EtCp-covered Ru(10-11), 0.93 nm² cell | r2SCAN+rVV10//rev-vdW-DF2 (remark: not checked against measurements; a forced packing, past saturation) | average formation energy per adsorbed species at 4.3 per square nanometre, relative to CH4 and H2 in the gas phase 6.53 eV
an adlayer of Me-amd on Al-terminated RuAl(100), 1.61 nm² cell, Me-amd: N,N'-dimethylacetamidinate | r2SCAN+rVV10//rev-vdW-DF2 (remark: not checked against measurements) | mean energy of formation per adspecies at a surface density of 0.6 nm⁻², relative to CH4(g), NH3(g) and H2(g) 2.66 eV | mean energy of formation per adspecies at a surface density of 1.2 nm⁻², relative to CH4(g), NH3(g) and H2(g) 2.62 eV | mean energy of formation per adspecies at a surface density of 1.9 nm⁻², relative to CH4(g), NH3(g) and H2(g) 2.63 eV | mean energy of formation per adspecies at a surface density of 2.5 nm⁻², relative to CH4(g), NH3(g) and H2(g) 2.61 eV | mean energy of formation per adspecies at a surface density of 3.1 nm⁻², relative to CH4(g), NH3(g) and H2(g) 2.73 eV | mean energy of formation per adspecies at a surface density of 3.7 nm⁻², relative to CH4(g), NH3(g) and H2(g) 2.96 eV
CH adlayer on the Ru/Si-terminated RuSi(110) surface (CsCl structure), 0.97 nm² cell | optB88-vdW//rev-vdW-DF2 (remark: not checked against measurements) | average formation energy per adsorbed species at 12.3 per square nanometre, relative to CH4 and H2 in the gas phase 1.80 eV
layer of Ni adatoms on the Ni(111) surface, 0.85 nm² cell | r2SCAN+rVV10//rev-vdW-DF2 (remark: not checked against measurements) | average formation energy per adsorbate at a coverage of 1.2 nm⁻², relative to bulk Ni 1.26 eV | average formation energy per adsorbate at a coverage of 18.9 nm⁻², relative to bulk Ni -0.02 eV
O adatom layer on the (111) face of copper, 0.9 nm² cell | optB88-vdW//rev-vdW-DF2 (remark: the surface itself rearranges; at best metastable in rev-vdW-DF2; lies above a mixture of thinner and denser layers in rev-vdW-DF2; may be far too high, as forms that rebuild the surface were set aside) | adlayer formation energy per adsorbate at 11.1/nm², with gas-phase O2 as the reference state -1.20 eV
N adlayer on the mixed Co/Si-terminated CoSi2(110) surface, 1.21 nm² cell | r2SCAN+rVV10//rev-vdW-DF2 (remark: not checked against measurements; the surface itself rearranges; may be too high, as it was run without spin; may be far too high, as forms that rebuild the surface were set aside) | adlayer formation energy per adsorbate at 14.8/nm², with gas-phase N2 as the reference state -0.66 eV
I adlayer on PtSi(011) with Si termination, indexed with b < a < c, 1.58 nm² cell | optB88-vdW//rev-vdW-DF2 (remark: not checked against measurements; lies above a mixture of thinner and denser layers in rev-vdW-DF2) | adlayer formation energy per adsorbate at 8.9/nm², with gas-phase I2 as the reference state -0.90 eV
an adlayer of atomic C on Al/Ni-terminated NiAl(110), 0.94 nm² cell | optB88-vdW//rev-vdW-DF2 (remark: not checked against measurements) | average formation energy per adsorbed species at 1.1 per square nanometre, relative to CH4 and H2 in the gas phase 2.00 eV | average formation energy per adsorbed species at 4.3 per square nanometre, relative to CH4 and H2 in the gas phase 2.47 eV
Br adatom layer on the (321) face of molybdenum, 1.11 nm² cell | RPBE//rev-vdW-DF2 (remark: a forced packing, past saturation) | adlayer formation energy per adsorbate at 12.6/nm², with gas-phase Br2 as the reference state -0.99 eV
an adlayer of NH2 on Al/Rh-terminated RhAl(110), 1.01 nm² cell | rev-vdW-DF2 (remark: not checked against measurements; the surface itself rearranges; at best metastable in rev-vdW-DF2) | average formation energy per adsorbed species at 14.8 per square nanometre, relative to NH3 and H2 in the gas phase 0.22 eV
an adlayer of CN on Si-terminated hexagonal MoSi2(10-11), 1.07 nm² cell | r2SCAN+rVV10//rev-vdW-DF2 (remark: not checked against measurements; the surface itself rearranges; at best metastable in rev-vdW-DF2; lies above a mixture of thinner and denser layers in rev-vdW-DF2; may be far too high, as forms that rebuild the surface were set aside) | mean energy of formation per adspecies at a surface density of 9.4 nm⁻², relative to CH4(g), NH3(g) and H2(g) 2.85 eV
adsorbed C atoms on the Ni-terminated δ-Ni2Si(100) facet (b < a < c setting), 1.05 nm² cell | RPBE//rev-vdW-DF2 (remark: not checked against measurements; the surface itself rearranges; may be far too high, as forms that rebuild the surface were set aside) | average formation energy per adsorbed species at 7.6 per square nanometre, relative to CH4 and H2 in the gas phase 3.11 eV
N adlayer on the mixed Al/Co-terminated CoAl(110) surface, 0.91 nm² cell | optB88-vdW//rev-vdW-DF2 (remark: not checked against measurements) | adlayer formation energy per adsorbate at 1.1/nm², with gas-phase N2 as the reference state -0.76 eV
layer of adsorbed OH on Si-terminated C49 TiSi2(021) (lattice parameters a < c < b), 1.36 nm² cell | rev-vdW-DF2 (remark: not checked against measurements; the surface itself rearranges; may be far too high, as forms that rebuild the surface were set aside) | average formation energy per adsorbed species at 13.3 per square nanometre, relative to H2O and H2 in the gas phase -1.11 eV
N(CH3)2-covered Co/Si-terminated CoSi(100), 1.17 nm² cell | rev-vdW-DF2 (remark: not checked against measurements) | mean energy of formation per adspecies at a surface density of 6.0 nm⁻², relative to CH4(g), NH3(g) and H2(g) 1.65 eV
adlayer of MoCp on Si-terminated Mo3Si(110), 1.35 nm² cell | RPBE//rev-vdW-DF2 (remark: not checked against measurements; a forced packing, past saturation) | E_form per adsorbate (mean, 5.2 nm⁻², reference states Mo(s), CH4(g), H2(g)) 7.44 eV
atomic P adlayer on Al-terminated θ-CuAl2(001), 1.46 nm² cell | optB88-vdW//rev-vdW-DF2 (remark: not checked against measurements) | average formation energy per adsorbed species at 0.7 per square nanometre, relative to PH3 and H2 in the gas phase -1.52 eV
layer of adsorbed SiF on Si-terminated ZrSi2(021) (lattice parameters c < a < b), 0.92 nm² cell | RPBE//rev-vdW-DF2 (remark: not checked against measurements; the surface itself rearranges) | mean energy of formation per adspecies at a surface density of 12.0 nm⁻², relative to HF(g), SiH4(g) and H2(g) -0.64 eV
an adlayer of CH2CHCH2 on Ni/Si-terminated NiSi(111), 1.16 nm² cell | r2SCAN+rVV10//rev-vdW-DF2 (remark: not checked against measurements) | average formation energy per adsorbed species at 0.9 per square nanometre, relative to CH4 and H2 in the gas phase 1.22 eV | average formation energy per adsorbed species at 1.7 per square nanometre, relative to CH4 and H2 in the gas phase 1.27 eV | average formation energy per adsorbed species at 2.6 per square nanometre, relative to CH4 and H2 in the gas phase 1.32 eV | average formation energy per adsorbed species at 3.5 per square nanometre, relative to CH4 and H2 in the gas phase 1.96 eV | average formation energy per adsorbed species at 5.2 per square nanometre, relative to CH4 and H2 in the gas phase 2.59 eV
CH-covered Si-terminated tetragonal WSi2(112), 1.24 nm² cell | rev-vdW-DF2 (remark: not checked against measurements) | average formation energy per adsorbed species at 0.8 per square nanometre, relative to CH4 and H2 in the gas phase 0.76 eV | average formation energy per adsorbed species at 3.2 per square nanometre, relative to CH4 and H2 in the gas phase 0.85 eV | average formation energy per adsorbed species at 9.6 per square nanometre, relative to CH4 and H2 in the gas phase 1.26 eV
Al(CH3)-covered Al/Ir-terminated IrAl(110), 1.02 nm² cell | r2SCAN+rVV10//rev-vdW-DF2 (remark: not checked against measurements) | E_form per adsorbate (mean, 8.8 nm⁻², reference states Al(s), CH4(g), H2(g)) -0.79 eV | E_form per adsorbate (mean, 9.8 nm⁻², reference states Al(s), CH4(g), H2(g)) -0.51 eV
atomic Ta adlayer on Al-terminated Al3Ta(110), 1.4 nm² cell | optB88-vdW//rev-vdW-DF2 (remark: not checked against measurements; the surface itself rearranges) | average formation energy per adsorbate at a coverage of 17.9 nm⁻², relative to bulk Ta 0.64 eV
adlayer of TiCp on Si-terminated TiSi(210) (axes b < c < a), 1.95 nm² cell | RPBE//rev-vdW-DF2 (remark: not checked against measurements; the program warned about an electronic state) | E_form per adsorbate (mean, 4.1 nm⁻², reference states Ti(s), CH4(g), H2(g)) 6.02 eV
H adlayer on MnP-structured RhSi(011), Si-terminated, indexed in the b < a < c axis setting, 1.58 nm² cell | rev-vdW-DF2 (remark: not checked against measurements; lies above a mixture of thinner and denser layers in rev-vdW-DF2) | adlayer formation energy per adsorbate at 2.5/nm², with gas-phase H2 as the reference state -0.28 eV | adlayer formation energy per adsorbate at 5.1/nm², with gas-phase H2 as the reference state -0.29 eV